compound; space group; method; result
Sr2OSe; Pmmn; r2SCAN; "lattice thermal conductivity along a at 300 K by the Boltzmann equation in r2SCAN 3.62 W/(m K); lattice thermal conductivity along b at 300 K by the Boltzmann equation in r2SCAN 4.44 W/(m K); lattice thermal conductivity along c at 300 K by the Boltzmann equation in r2SCAN 3.03 W/(m K); free path beyond which half of the heat is carried at 300 K by the Boltzmann equation in r2SCAN 15.3 nm; mean lattice thermal conductivity with one isotope of each element at 300 K by the Boltzmann equation in r2SCAN 3.75 W/(m K); share of the heat-carrying phonons' scattering that is by four-phonon collisions at 300 K by the Boltzmann equation in r2SCAN 13.5 %"
La4Ir3Ge; Pmm2; Eliashberg theory (on r2SCAN's linear response, with PBEsol's spin-orbit correction); "Sommerfeld coefficient γ in r2SCAN, with any correction for spin-orbit coupling 14.76 mJ/(mol K²); superconducting temperature by anisotropic Eliashberg theory in r2SCAN, with any correction for spin-orbit coupling 0.6 K; electron-phonon coupling λ 0.50; superconducting temperature by isotropic Eliashberg theory 0.6 K; London penetration depth without defects in r2SCAN, with any correction for spin-orbit coupling 86 nm; coherence length without defects in r2SCAN, with any correction for spin-orbit coupling 592 nm"